DFT results

DD-PBE0 on HSE06 geometries gives the As_N-V_N complex in wurtzite gallium(III) nitride (No. 186) (charge 0, spin 1/2, about Cs symmetry, nucleus: Ga with 4 N at 1.94 to 1.96 Å, 5.56 Å from the atom with the most spin, mean of 2 alike) an e²qQ/h for ⁶⁹Ga of 6.22 MHz and a N↑ − N↓ in the atom's Voronoi cell of 0.005 electrons.
B2GP-PLYP-D3(BJ)//ωB97X-D3(BJ) gives gaseous CF2Cl (name: chlorodifluoromethyl radical) (remark: not checked against measurements) an IE_v of 10.06 eV, an EA (vertical) of 0.51 eV and a VDE of the anion of 3.56 eV.
RPBE + transition-state theory with a kT/h prefactor gives a regular Si-Si bond near the interface of SiO2 on relaxed Si0.25Ge0.75(001) (0.7 Å into the Si0.25Ge0.75 from interface 2, total charge 0, reaction: Si-Si + H2 → Si-H + H-Si) (remark: one path at one site in one model; a route with other bond changes is lower; not checked against measurements) a log10 of the zero-point-energy-corrected forward reaction frequency in Hz (s⁻¹) at 125 °C of -5.9, a log10 of the zero-point-energy-corrected forward reaction frequency in Hz (s⁻¹) at 400 °C of 2.0, a zero-point-corrected log10 of the reverse reaction rate in s⁻¹ at 125 °C of -10.3 and a zero-point-corrected log10 of the reverse reaction rate in s⁻¹ at 400 °C of -0.6.
r²SCAN+rVV10 gives the reaction BCl3(g) → BCl2* + Cl* (dissociative adsorption) at neighbouring atoms of two dimers in one row (bare Ge and bare Ge) on Si(001)-(2×1) with all other surface sites capped by H (A = 2.36 nm² per surface cell) a difference in zero-point energy between the product and the separated reactants (product minus reactants) of 0.02 eV.
TASK on r²SCAN geometries predicts that GaAs (space group F-43m) doped with 3.4×10²⁰ cm⁻³ Te occupying 1.56% of the As sublattice (non-SOC calculation, ordered array of neutral impurities, host at its undoped r2SCAN lattice constants) (remark: the same calculation in HSE06 missed its lab check; the sampled k-points may miss some valleys) has a blue shift of the absorption edge of the undoped host at the same electron concentration in jellium of 0.584 eV, an optical effective mass for the same electron doping modelled by a uniform neutralising background instead of dopants of 0.188 m₀ and a bare plasma energy of the jellium-doped host at the same electron density of 1.59 eV.
RPBE + transition-state theory with r²SCAN vibrations gives the Al vacancy on Al-terminated D513 Ni2Al3(0001) (most stable bulk-truncated termination) (remark: the same calculation in r2SCAN missed its lab check on pure metals' adatoms; this ideal face wouldn't be stable in equilibrium) a log10 of the surface-defect hopping diffusivity in cm²/s at 300 °C of -10.0, a log10 of the surface-layer thickness–diffusivity product for mass transport (δD, cm^3 s^-1), 100 °C, at exact stoichiometry of -39.4, a log10 of the surface-layer thickness–diffusivity product for mass transport (δD, cm^3 s^-1), 300 °C, at exact stoichiometry of -28.1 and a log10 of the surface-layer thickness–diffusivity product for mass transport (δD, cm^3 s^-1), 400 °C, at exact stoichiometry of -24.9.
HISS predicts that the Sb_Ge-V_Ge complex in diamond-cubic germanium (No. 227) (μ_tot(q = -2) = 1 μB, μ_tot(q = -3) = 0 μB) (remark: such values missed their lab check) has a vertical photoluminescence energy for electron capture at charge -2 of 0.19 eV, a vertical photoionisation energy for electron release from charge state -3 of 0.40 eV, a vertical photoluminescence energy for hole capture at charge -3 of 0.66 eV and a vertical optical transition energy for hole ionization at q = -2 of 0.87 eV.
r²SCAN on HSE06 geometries gives interstitial Zr in diamond cubic Si (Fd-3m) (charge +1, spin 3/2, about Td symmetry, nucleus: Zr with 10 Si at 2.52 to 2.81 Å, part of the defect and with the most spin) (remark: hardly checked against measurements for such a metal; the orbital term is left out, and may be large; the isotropic part lacks core polarization; in a test radical the isotropic part was over 25% off the all-electron value) a Zr-91 spin-dipolar hyperfine constant A_dip (A∥ = A_iso + 2A_dip) of 0.00 MHz.
r²SCAN ΔSCF on r²SCAN+rVV10 geometries predicts that an O atom (in C5H8O2; bonded to C, and to Si of the surface) of reacted acetylacetone (enol) (turned into C6H11O2 (with CH3 from the slab, on Si)) on SiO2 (amorphous, Si-CH3 coverage 4.1 nm⁻²) (areal coverage of 0.69 per square nanometer) (remark: not checked against measurements; one small patch, and a learned potential made the glass; other products may be lower) has a ΔBE(O 1s) relative to gas-phase acacH (O bonded to C) of 0.34 eV, an initial-state part of the O 1s shift (relative to O bonded to C in gaseous Hacac) of 0.69 eV and a final-state (screening) part of the O 1s shift (relative to O bonded to C in gaseous Hacac) of -0.35 eV.
HSE06 on r²SCAN geometries predicts that interstitial Tl in amorphous InGaZnO4 (EF at midgap) (remark: not checked against measurements; a learned potential made the glass; the cell was lower at charge +2, which isn't counted) has a minimum-energy charge state q of 3 e.
harmonic transition-state theory on RPBE//rev-vdW-DF2 gives the decomposition of adsorbed SiCl2N(C(CH3)(NCH3))(CH3) to adsorbed SiClN(C(CH3)(NCH3))(CH3) and an adsorbed chlorine atom on Si-terminated MnP-type RhSi(011) (lattice parameters b < a < c) a log10 kf(200 °C) in s⁻¹ of 11.8, a log10 kf(300 °C) in s⁻¹ of 11.9, a log10 kf(400 °C) in s⁻¹ of 12.0 and a log10 kb (s⁻¹ per site, unit coverages) at 300 °C of 4.7.
HSE06 on r²SCAN geometries gives an O atom (bonded to 1 In, 1 Ga and 2 Zn at 1.88 to 2.45 Å) in amorphous InGaZnO4 (quenched, defect-free, sample ID 3) (remark: such values missed their lab check; a learned potential made the glass) a ¹⁷O quadrupolar coupling constant C_Q of 1.90 MHz.
r²SCAN+rVV10 gives a free-standing slab model of the (010) surface of polar orthorhombic Pmn2_1 HfO2 containing 6 cation layers (Miller indices referred to a 3.4 × 5.1 × 3.8 Å cell, clean surface) (remark: not checked against measurements) a mean effective coordination number CN_eff for cation plane 1 from the top surface and its counterpart from the bottom surface of 5.1, a mean effective coordination number CN_eff for cation plane 2 from the top surface and its counterpart from the bottom surface of 6.2 and a mean effective coordination number CN_eff for cation plane 3 from the top surface and its counterpart from the bottom surface of 6.6.
ωB97X-D3(BJ) gives gaseous V(CH3)Cl3 a dipole moment of 1.87 D.
LAK predicts that interstitial N in a stack of amorphous HfO2 between Ti3AlC(001) electrodes (in the electrode's outer plane at interface 1, 7.2×10¹³ per cm²) (remark: one site in one model; not checked against measurements) has a defect formation energy at the electrode Fermi level, referenced to N2 molecules of -2.73 eV.
HSE06 (relaxed in HSE06) gives an interstitial O2 molecule in 10:1:1 amorphous In-Ga-Zn oxide (ratio In:Ga:Zn) (adjacent to a void, where the 0 charge state is a spin-triplet O2 molecule with one O coordinated to Zn at 2.49 Å and the other to no cation, EF at the conduction band edge, with respect to gaseous O2) (remark: a learned potential made the glass; not checked against measurements, and a related check on crystals missed; without dispersion; one site in one model) a formation energy at charge 0 of 1.02 eV.